Calculated properties

At the r²SCAN+rVV10 level, C4H4N8 (space group P21/c, #14) shows an effective hole mass along a direction 2° from the a axis of 4.5 m_e, a hole effective mass along b of 7.2 m_e and an effective mass of holes at 2° to the ab-plane normal of 9.9 m_e. At the DFT-r2SCAN level, Ti2PdPtCu2Ga2 (space group P-4m2, #115) shows a lightness (L*) of 72, an a* coordinate in CIELAB color space of 4, a colour coordinate b* of 1 and a C*ab of 4. At the r²SCAN+rVV10 level, SrLaAsO (space group Pmc21, #26) (remark: elastically unstable) shows a second-order elastic constant C11 of 87.0 GPa, a second-order elastic constant C12 of 47.9 GPa, a second-order elastic constant C13 of 32.6 GPa, a second-order elastic constant C22 of 66.0 GPa, a second-order elastic constant C23 of 34.1 GPa and a second-order elastic constant C33 of 108 GPa. At the r²SCAN+rVV10 level, C13H18N2O (space group P21, #4) shows a second-order elastic constant C46 of -0.5 GPa.